Within r2SCAN+rVV10, the ligand transfer Cl* + Hacac → acac* + HCl, which hands acac to the added Co atom (originally bonded to 4 Cl) on CoCl2(10-14) with one added CoCl2 unit (1.49 nm² cell) is found to have an O-Co distance of the newly formed bond in the product of 1.89 angstrom.